Compound, Space group, System, Theory, Remark, Result
reactant complex of the gas-phase reaction Ru(chd)(CO)2 + SiH(OSiH3)3 → RuH(Si(OSiH3)3)(chd)(CO)2, -, "singlet; second reactant: a molecular model of a hydride; surface modeled: silica; chd: 1,3-cyclohexadiene", PBE0-D3(BJ)//ωB97X-D3(BJ), not checked against measurements, H − H(separated reactants) at 298 K -59.4 kJ/mol
Mo(110) surface with a 1/2 ML (2×1) oxygen overlayer in threefold sites, -, "C atom (bonded to O and Ru) of intact adsorbed tricarbonyl(1,3-cyclohexadiene)ruthenium, coverage 0.89 per nm²", RPBE ΔSCF on r2SCAN+rVV10 geometries, "its lab check passed, but had no case like this; at best metastable, as a reacted form is lower", C 1s core-electron binding energy (CEBE) from EF on a scale anchored to one measured line 286.26 eV
the aqueous cleavage of the Si-O bond of Si(OH)3-OSi(OH)3 (a cluster model of SiO2) by HF2⁻, -, "6 further explicit waters, etchant at 1 mol/L, associative path", r2SCAN-D4/SMD//B3LYP-D4, this method missed its lab check, Δ‡G at 25 °C (greatest increase from the reactants or any preceding local minimum) 46.8 kJ/mol; log10 of the pseudo-first-order Eyring rate constant per bond in s⁻¹ at 25 °C and 1 mol/L etchant 4.6
the reaction Ti(NH2)I2* → Ti(NH)I2* + H* on N/Ti-terminated TiN(100), -, -, harmonic transition-state theory on rev-vdW-DF2, this method missed its lab check on barriers, "log10(k1/s⁻¹), forward step, T = 200 °C 4.1; log10(k1/s⁻¹), forward step, T = 300 °C 5.6; log10(k1/s⁻¹), forward step, T = 400 °C 6.7; log₁₀(k_−1/s⁻¹), reverse step, per site with θ = 1 for each reacting adsorbate, T = 300 °C 7.6"
amorphous gallium-zinc oxide (1:5 Ga:Zn), -, "O atom (bonded to 4 Zn; 1.99 Å from the defect) at interstitial H (charge -1; as a hydroxyl; nearest metals Zn at 2.3 Å, Zn at 2.4 Å, Ga at 2.5 Å, Zn at 2.5 Å and Zn at 2.6 Å)", LAK on r2SCAN geometries, "such values missed their lab check; a learned potential made the glass; it may ionize in a larger cell; metals trap two of the electrons, and in HSE06 such forms are almost never as stable as charge +1; includes a lasting rearrangement of the glass", electric quadrupole coupling constant C_Q of the O-17 nucleus -1.51 MHz
InP, F4̄3m, "in uniaxial strain normal to (111), lateral lattice held", r²SCAN, -, elastic strain energy per atom under a tensile strain of 18% 239.1 meV atom⁻¹
the reaction CH2CHCHCO* → CHCHCHCO* + H* on Rh(211), -, -, harmonic transition-state theory on rev-vdW-DF2, this method missed its lab check on barriers, "log10(k1/s⁻¹), forward step, T = 200 °C 8.4; log10(k1/s⁻¹), forward step, T = 300 °C 9.2; log10(k1/s⁻¹), forward step, T = 400 °C 9.7; log₁₀(k_−1/s⁻¹), reverse step, per site with θ = 1 for each reacting adsorbate, T = 300 °C 7.3; log10 of the reactive uptake coefficient per gas-surface collision at T = 300 °C 0.0"
fcc Ni, -, "interstitial boron diffusion, path: the lowest for long-range travel", RPBE, this method missed its lab check, diffusion barrier at -1.5% volume change under isotropic (hydrostatic) strain 1.444 eV; diffusion barrier at +1.5% volume change under isotropic (hydrostatic) strain 1.374 eV; diffusion barrier with -2% equibiaxial strain applied in the (111) plane (most favourable orientation) 1.208 eV; diffusion barrier with +2% equibiaxial strain applied in the (111) plane (most favourable orientation) 1.147 eV; lowest migration barrier over all orientations with uniaxial stress along [100] giving -1% strain 1.359 eV; lowest migration barrier over all orientations with uniaxial stress along [100] giving +1% strain 1.370 eV
amorphous SiOCN with 11 at.% H (Si₄₀O₄₀N₁₈C₁₀H₁₄ model), -, "one CO2 molecule, at one cell's bottleneck, in a ring of 8 Si, 1 C, 2 N and 5 O atoms, centred 2.17 Å from the nearest atom of the undisturbed glass, closest contact C to H 2.35 Å, at the transition state", r2SCAN+rVV10, "the glass is a bond-switching model; for the intact gas, which may also react with the glass", net Bader charge on the molecule -0.04 e; r_max (longest bond in the molecule) 1.170 angstrom; maximum displacement magnitude among the glass matrix atoms 0.20 angstrom; glass strain energy 0.09 eV
gaseous HfH3(SH), -, name: trihydrido(sulfanyl)hafnium, binary-encounter-Bethe (BEB) theory on Hartree-Fock orbitals with an ωB97M-V threshold, not checked against measurements; Hartree-Fock's electronic state may differ from DFT's, "kiz (Maxwellian, Te = 2 eV) 2.7e-16 m³/s; kiz (Maxwellian, Te = 3 eV) 2.4e-15 m³/s; kiz (Maxwellian, Te = 5 eV) 1.6e-14 m³/s; kiz (Maxwellian, Te = 10 eV) 7.7e-14 m³/s"
hydrogen interstitial (H_i) in a-In-Ga-Zn-O with In:Ga:Zn = 4:2:3, -, "mean over samples, Fermi level at the conduction band minimum, against ½H2", HISS, "a learned potential made the glass; the activation energy is too high, to judge by measurements", "E_f + Em (lowest formation energy, long-range migration barrier), q = +1 0.55 eV"
amorphous Ga-Zn oxide (Ga:Zn = 1:1), -, "Ga atom (neighbours O at 1.83, 1.83, 1.84 and 1.88 Å; nearest metal Zn at 2.95 Å; 4.49 Å from the defect) at an O vacancy (charge +1; the missing O was bonded to 2 Ga and 1 Zn; nearest metals Zn at 1.5 Å, Ga at 1.8 Å, Ga at 3.0 Å, Ga at 3.1 Å and Ga at 3.3 Å)", LAK on r2SCAN geometries, a learned potential made the glass; this form is never the stable one in HSE06, atomic s spin population ρs in the PAW sphere 0.003 electrons; spin-up minus spin-down p occupancy of the atom's PAW sphere 0.003 electrons; d spin density integrated over the atom's PAW sphere 0.002 electrons